Simulation summary

Crystal  Symmetry  Functional  Remark  Energy of mixing from TaC and ZrC in the Fm-3m structure [meV/atom]
Zr3TaC4  Pm-3m  DFT-PBE  doubtful: it includes the strain energy of another functional's geometry  -14.67